According to HSE06 hybrid DFT, a sulfur–vacancy defect pair (S_P–V_Ga) in GaP (charge 0, spin 1, about C3v symmetry, nucleus: P with 4 Ga at 2.36 to 2.38 Å, 3.93 Å from the atom with the most spin, mean of 6 alike) (remark: the isotropic part lacks core polarization) has an isotropic component of the phosphorus-31 hyperfine tensor of 14.2 MHz and a ³¹P dipolar HFC A_dip (A∥ = A_iso + 2A_dip) of 8.06 MHz.